According to PBE0-D3(BJ)/SMD//B3LYP-D4 with no outer waters, the aqueous half-reaction [Cr(OH)2(H2O)4]⁺ + H⁺ + e⁻ ⇌ [Cr(OH)(H2O)4]⁺ + H2O (remark: the same calculation in ωB97M-V/SMD missed its lab check; the method's mean absolute error on like measurements is 0.38 V) has a standard electrode potential relative to the standard hydrogen electrode (SHE) of -0.09 V.
At the r²SCAN-D4/SMD//B3LYP-D4 with 12 explicit outer waters level, the aqueous half-reaction [Pt(OH)6]²⁻ + 2 H⁺ + 2 e⁻ ⇌ [Pt(OH)4]²⁻ + 2 H2O (remark: the method's mean absolute error on like measurements is 0.30 V) shows a standard electrode potential relative to the standard hydrogen electrode (SHE) of 0.49 V.
According to PBE0-D3(BJ)/SMD//B3LYP-D4 with 12 explicit outer waters, the aqueous half-reaction [Mn(OH)(H2O)5]²⁺ + H⁺ + e⁻ ⇌ [Mn(H2O)6]²⁺ (remark: the method's mean absolute error on like measurements is 0.19 V; a structure keeps a stray imaginary mode) has a standard electrode potential relative to the standard hydrogen electrode (SHE) of 1.36 V.
At the PBE0-D3(BJ)/SMD//B3LYP-D4 with no outer waters level, the aqueous half-reaction [Pd(OH)4(H2O)2] + 2 H⁺ + 2 e⁻ ⇌ [Pd(OH)2(H2O)2] + 2 H2O (remark: the same calculation in ωB97M-V/SMD missed its lab check; the method's mean absolute error on like measurements is 0.38 V) shows a standard electrode potential relative to the standard hydrogen electrode (SHE) of 1.55 V.
According to ωB97M-V/SMD//B3LYP-D4 with 12 explicit outer waters, the aqueous half-reaction [TiCl2(H2O)4]²⁺ + e⁻ ⇌ [TiCl2(H2O)4]⁺ (remark: the method's mean absolute error on like measurements is 0.19 V) has a standard electrode potential relative to the standard hydrogen electrode (SHE) of 1.08 V.
At the PBE0-D3(BJ)/SMD//B3LYP-D4 with no outer waters level, the aqueous half-reaction [RuO2F(OH)2]⁻ + H2O + 2 H⁺ + 2 e⁻ ⇌ [RuF(OH)4(H2O)]⁻ (remark: the same calculation in ωB97M-V/SMD missed its lab check; the method's mean absolute error on like measurements is 0.38 V; a closed shell was kept, though an open one is lower) shows a standard electrode potential relative to the standard hydrogen electrode (SHE) of 0.98 V.
According to r²SCAN-D4/SMD//B3LYP-D4 with no outer waters and a literature proton hydration energy, the aqueous half-reaction [MoOF5(OH)]²⁻ + e⁻ ⇌ [MoOF5(OH)]³⁻ (remark: the same calculation in ωB97M-V/SMD missed its lab check; the method's mean absolute error on like measurements is 0.26 V) has a standard electrode potential relative to the standard hydrogen electrode (SHE) of -1.49 V.
According to ωB97M-V/C-PCM//B3LYP-D4 with no outer waters and a literature proton hydration energy, the aqueous half-reaction [Cu(HS)(H2O)4]⁺ + e⁻ ⇌ [Cu(HS)(H2O)] + 3 H2O (ligand, in any protonation state: sulfide) (remark: the same calculation in ωB97M-V/SMD missed its lab check) has a standard electrode potential relative to the standard hydrogen electrode (SHE) of 1.02 V.